Simulation summary

ωB97X-D3(BJ) predicts that the homogeneous gas-phase protolytic reaction between NbF<sub>3</sub>I<sub>2</sub> and HI producing NbF<sub>2</sub>I<sub>3</sub> and HF has a Nb-I bond length in the first product (bond formed by the reaction) of 2.60 Å, a Mayer bond order between the newly bonded Nb and I atoms in the first product of 1.20, a Hirshfeld atomic charge of niobium in product 1 of 0.66 e, a distance between the newly bonded H and F atoms in the second product of 0.93 Å and a Mayer bond order of the new H-F bond in the second product of 0.97.